According to r²SCAN+rVV10, Fm-3m Pd(111) on P63/mmc Ti(10-10) has a work of separation per unit area of 5.52 J/m^2, a shortest interatomic distance across the interface of 2.46 angstrom and a contact potential difference of 1.30 eV.

According to r²SCAN+rVV10, a GaN(110) (F4̄3m)/ScAuSn(110) (F4̄3m) junction has a work of separation per unit area of 2.19 J/m^2, a shortest interatomic distance across the interface of 2.11 angstrom and an interface dipole of -0.240 eV.

According to r²SCAN+rVV10, a KCl(100) (Fm3̄m)/YCuS₂(100) (Pnma) junction has a work of separation per unit area of 0.283 J/m^2, a shortest interatomic distance across the interface of 2.71 angstrom and an interface dipole of -1.37 eV.

According to r²SCAN+rVV10, a BaTiO₃(100) (P4mm)/ZnSe(100) (F4̄3m) junction, fit 2 has a work of separation per unit area of 1.12 J/m^2, a shortest interatomic distance across the interface of 1.92 angstrom and an interface dipole of -0.144 eV.

At the r²SCAN+rVV10 level, a Ca(111) (Fm3̄m)/Sb₂Te(0001) (P3̄m1) junction, fit 2 shows a work of separation per unit area of 1.19 J/m^2, a shortest interatomic distance across the interface of 3.03 angstrom and a contact potential difference of -1.11 eV.

According to r²SCAN+rVV10, a PdCoO₂(011̄5) (R3̄m)/NdTe(100) (Fm3̄m) junction has a work of separation per unit area of 2.45 J/m^2, a shortest interatomic distance across the interface of 2.20 angstrom and a contact potential difference of 2.66 eV.

At the r²SCAN+rVV10 level, F-43m CdTe(110) on R-3m KErTe2(10-14) shows a work of separation per unit area of 0.409 J/m^2, a shortest interatomic distance across the interface of 2.90 angstrom and an interface dipole of 0.483 eV.

At the r²SCAN+rVV10 level, an AlN(101̄0) (P6₃mc)/TeO₃(101̄1) (R3̄c) junction shows a work of separation per unit area of 3.45 J/m^2, a shortest interatomic distance across the interface of 1.52 angstrom and an interface dipole of -0.586 eV.

According to r²SCAN+rVV10, a Si(100) (Fd3̄m)/MgSe(100) (Fm3̄m) junction has a work of separation per unit area of 0.826 J/m^2, a shortest interatomic distance across the interface of 2.72 angstrom and an interface dipole of 1.33 eV.

According to r²SCAN+rVV10, a SrF₂(110) (Fm3̄m)/HfO₂(110) (Pca2₁) junction, fit 2 has a work of separation per unit area of 1.39 J/m^2, a shortest interatomic distance across the interface of 2.06 angstrom and an interface dipole of -1.34 eV.

According to r²SCAN+rVV10, a MgBr₂(0001) (P3̄m1)/Ag₂BaGeS₄(100) (I4̄2m) junction has a work of separation per unit area of 0.174 J/m^2, a shortest interatomic distance across the interface of 3.52 angstrom and an interface dipole of -0.226 eV.

At the r²SCAN+rVV10 level, a NdS(100) (Fm3̄m)/HgIn(112̄0) (R3̄m) junction shows a work of separation per unit area of 1.06 J/m^2, a shortest interatomic distance across the interface of 3.23 angstrom and a contact potential difference of -1.62 eV.